Computed values

We ran hybrid DFT (HSE06) on the (100) surface of SrRhSn (space group P4/nmm) (11.2 Å film) (remark: doubtful: it includes the strain energy of another functional's geometry) and found that its surface energy is 0.67 J/m².